- melt-quenched amorphous Se0.91Ga0.09: r²SCAN+rVV10 (remark: a learned potential made the glass) constant-volume specific heat (harmonic approximation, 500 K) 0.314 J/(g K), constant-volume specific heat (harmonic approximation, 600 K) 0.315 J/(g K)
- melt-quenched amorphous Te-Sb (20 at.% Sb, balance Te): r²SCAN+rVV10 (remark: a learned potential made the glass) constant-volume specific heat (harmonic approximation, 100 K) 0.169 J/(g K), constant-volume specific heat (harmonic approximation, 150 K) 0.184 J/(g K), constant-volume specific heat (harmonic approximation, 200 K) 0.189 J/(g K), constant-volume specific heat (harmonic approximation, 250 K) 0.192 J/(g K), constant-volume specific heat (harmonic approximation, 300 K) 0.193 J/(g K), constant-volume specific heat (harmonic approximation, 400 K) 0.195 J/(g K)
- melt-quenched amorphous Zn0.5Ge0.3W0.2O1.7: r²SCAN+rVV10 (remark: a learned potential made the glass) constant-volume specific heat (harmonic approximation, 100 K) 0.199 J/(g K), constant-volume specific heat (harmonic approximation, 150 K) 0.280 J/(g K), constant-volume specific heat (harmonic approximation, 200 K) 0.341 J/(g K), constant-volume specific heat (harmonic approximation, 250 K) 0.388 J/(g K), constant-volume specific heat (harmonic approximation, 300 K) 0.423 J/(g K), constant-volume specific heat (harmonic approximation, 400 K) 0.471 J/(g K)
- amorphous Fe80B12Ge8: r2SCAN meta-GGA (remark: a learned potential made the glass) constant-volume specific heat (harmonic approximation, 100 K) 0.234 J/(g K), constant-volume specific heat (harmonic approximation, 150 K) 0.325 J/(g K), constant-volume specific heat (harmonic approximation, 200 K) 0.376 J/(g K), constant-volume specific heat (harmonic approximation, 250 K) 0.406 J/(g K), constant-volume specific heat (harmonic approximation, 300 K) 0.426 J/(g K), constant-volume specific heat (harmonic approximation, 400 K) 0.448 J/(g K)
- a-C-Si-H (31 at.% Si and 29 at.% H, balance C, 1.736 g/cm3): r²SCAN+rVV10 (remark: a learned potential made the glass) constant-volume specific heat (harmonic approximation, 100 K) 0.205 J/(g K), constant-volume specific heat (harmonic approximation, 150 K) 0.383 J/(g K), constant-volume specific heat (harmonic approximation, 200 K) 0.561 J/(g K), constant-volume specific heat (harmonic approximation, 250 K) 0.726 J/(g K), constant-volume specific heat (harmonic approximation, 300 K) 0.869 J/(g K), constant-volume specific heat (harmonic approximation, 400 K) 1.09 J/(g K)
- melt-quenched amorphous Hf0.58Sr0.42O1.58: r²SCAN+rVV10 (remark: a learned potential made the glass) constant-volume specific heat (harmonic approximation, 100 K) 0.147 J/(g K), constant-volume specific heat (harmonic approximation, 150 K) 0.209 J/(g K), constant-volume specific heat (harmonic approximation, 200 K) 0.254 J/(g K), constant-volume specific heat (harmonic approximation, 250 K) 0.287 J/(g K), constant-volume specific heat (harmonic approximation, 300 K) 0.310 J/(g K), constant-volume specific heat (harmonic approximation, 400 K) 0.339 J/(g K)
- amorphous Ge36As28Te26S10: r²SCAN+rVV10 (remark: a learned potential made the glass) constant-volume specific heat (harmonic approximation, 500 K) 0.293 J/(g K), constant-volume specific heat (harmonic approximation, 600 K) 0.295 J/(g K)
- melt-quenched amorphous Se0.87Te0.07As0.06: r²SCAN+rVV10 (remark: a learned potential made the glass) constant-volume specific heat (harmonic approximation, 500 K) 0.299 J/(g K), constant-volume specific heat (harmonic approximation, 600 K) 0.300 J/(g K)
- amorphous La37Hf34Al29 oxide: r²SCAN+rVV10 (remark: a learned potential made the glass) constant-volume specific heat (harmonic approximation, 500 K) 0.405 J/(g K), constant-volume specific heat (harmonic approximation, 600 K) 0.419 J/(g K)
- melt-quenched amorphous As0.44Se0.36Si0.2: r²SCAN+rVV10 (remark: a learned potential made the glass) constant-volume specific heat (harmonic approximation, 100 K) 0.222 J/(g K), constant-volume specific heat (harmonic approximation, 150 K) 0.277 J/(g K), constant-volume specific heat (harmonic approximation, 200 K) 0.309 J/(g K), constant-volume specific heat (harmonic approximation, 250 K) 0.328 J/(g K), constant-volume specific heat (harmonic approximation, 300 K) 0.340 J/(g K), constant-volume specific heat (harmonic approximation, 400 K) 0.353 J/(g K)
- melt-quenched amorphous aluminum silicon oxynitride (Al0.65Si0.35O1.117N0.372): r²SCAN+rVV10 (remark: a learned potential made the glass) constant-volume specific heat (harmonic approximation, 100 K) 0.216 J/(g K), constant-volume specific heat (harmonic approximation, 150 K) 0.381 J/(g K), constant-volume specific heat (harmonic approximation, 200 K) 0.529 J/(g K), constant-volume specific heat (harmonic approximation, 250 K) 0.654 J/(g K), constant-volume specific heat (harmonic approximation, 300 K) 0.755 J/(g K), constant-volume specific heat (harmonic approximation, 400 K) 0.901 J/(g K)
- melt-quenched amorphous Zr0.55Ta0.21Al0.17Lu0.07O1.98: r²SCAN+rVV10 (remark: a learned potential made the glass) constant-volume specific heat (harmonic approximation, 100 K) 0.156 J/(g K), constant-volume specific heat (harmonic approximation, 150 K) 0.242 J/(g K), constant-volume specific heat (harmonic approximation, 200 K) 0.311 J/(g K), constant-volume specific heat (harmonic approximation, 250 K) 0.363 J/(g K), constant-volume specific heat (harmonic approximation, 300 K) 0.402 J/(g K), constant-volume specific heat (harmonic approximation, 400 K) 0.452 J/(g K)